Relaxed structures from a DFT study of the aqueous cleavage of the Si-Cl bond of Si(SiH3)3-Cl (a cluster model of silicon after a halogen's etch) by HF2⁻; 2 further explicit waters

They can include metastable forms and fragments. Learned potentials proposed many of the starting structures.

The reactants' complex (1 Cl, 2 F, 14 H, 2 O and 4 Si atoms, charge -1, singlet), relaxed in B3LYP-D4 in a continuum of water:
23
pbc="F F F"
Si 2.867 -0.565 -0.355
Si 0.905 -0.253 -1.598
Si -0.846 -1.716 -1.069
Si 0.28 1.992 -1.848
Cl 1.48 -0.85 -3.618
F 0.179 0.404 0.683
F 0.504 -0.734 2.697
O -2.201 -0.349 3.472
O -2.293 1.295 1.186
H 3.237 0.682 0.363
H 3.999 -0.944 -1.243
H 2.684 -1.65 0.645
H -0.543 -2.477 0.17
H -1.066 -2.697 -2.168
H -2.112 -0.964 -0.871
H 1.027 2.857 -0.9
H 0.568 2.464 -3.23
H -1.175 2.161 -1.601
H 0.384 -0.242 1.802
H -2.365 0.239 2.701
H -1.262 -0.591 3.36
H -1.385 1.005 0.931
H -2.866 0.933 0.492

The products' complex (1 Cl, 2 F, 14 H, 2 O and 4 Si atoms, charge -1, singlet), relaxed in B3LYP-D4 in a continuum of water:
23
pbc="F F F"
Si 0.697 -1.723 0.572
Si 2.012 0.16 0.083
Si 1.835 0.927 -2.13
Si 1.948 1.844 1.718
Cl -0.759 1.243 -0.085
F -3.925 -1.72 -0.257
F 3.586 -0.423 0.179
O -2.888 -0.371 1.483
O -2.328 -0.498 -2.291
H 1.591 -2.896 0.805
H -0.217 -2.074 -0.543
H -0.105 -1.528 1.808
H 1.567 2.387 -2.192
H 0.779 0.208 -2.886
H 3.129 0.683 -2.835
H 3.282 1.924 2.386
H 1.668 3.18 1.133
H 0.945 1.555 2.774
H -1.796 0.051 -1.678
H -2.179 0.167 1.044
H -3.497 -1.182 0.483
H -2.928 -0.986 -1.698
H -2.418 -0.929 2.125

An intermediate (1 Cl, 2 F, 14 H, 2 O and 4 Si atoms, charge -1, singlet), relaxed in B3LYP-D4 in a continuum of water:
23
pbc="F F F"
Si 0.02 2.661 2.288
Si 0.178 0.939 0.713
Si -1.147 1.142 -1.204
Si 2.282 -0.044 0.441
Cl 1.49 2.922 -0.598
F -0.655 -0.332 1.538
F -3.183 -3.241 -0.359
O -0.862 -2.72 0.173
O 0.433 -2.237 -2.176
H -0.722 2.201 3.501
H 1.362 3.107 2.744
H -0.716 3.832 1.746
H -0.372 0.882 -2.445
H -1.759 2.493 -1.299
H -2.27 0.156 -1.175
H 3.366 0.76 1.059
H 2.319 -1.396 1.076
H 2.596 -0.244 -1.001
H -2.226 -3.012 -0.142
H -0.811 -1.909 0.72
H -0.37 -2.508 -0.662
H 1.204 -1.651 -2.123
H -0.156 -1.803 -2.814
